DFT results

According to HSE06, C18H10Ca2CuO14 (P-1) has a highest Cu on-site moment magnitude within atom-centered spheres of 0.75 μB.